Calculated properties

VN in P63mc, +1% biaxial strain in the (0001) plane / SCAN / calculated band gap: 0.0 eV [measured: unstrained VN (NaCl type, Fm-3m): band gap 0 eV (a metal, no gap)]